| Compound | Functional | Result |
|---|---|---|
| H2N–Si–NH–Si(O)(O)–H dimers at −1% strain | PBE | strain and crowding energy 0.55 eV per dimer; ionisation energy 3.89 eV |
| F–Si–CH$_{2}$–Si(O)(O)–CN surface dimer (ε = +1%) | PBE | strain and crowding energy 0.83 eV per dimer; ionisation energy 6.71 eV |
| F–Si–Si–H surface dimer under +1% strain | PBE | strain and crowding energy 0.13 eV per dimer; ionisation energy 5.46 eV |
| HS–Si(O)–NH–Si–CN dimer under +0.5% strain | PBE | strain and crowding energy 1.05 eV per dimer |
| F–Si(NH)–O–Si–F dimers at +0.5% strain | PBE | strain and crowding energy 0.57 eV per dimer; ionisation energy 6.01 eV |
| H3CO–Si–CH2–Si–NH2 dimers | PBE | strain and crowding energy 0.58 eV per dimer; ionisation energy 3.51 eV |
| H–Si(NH)–CH$_{2}$–Si–OCH$_{3}$ dimers under −1% strain | PBE | strain and crowding energy 1.71 eV per dimer; ionisation energy 3.45 eV |
| silicon dimer with bridging oxygen, capped with hydrogen on the left and SH on the right | PBE | strain and crowding energy 0.12 eV per dimer; ionisation energy 4.93 eV |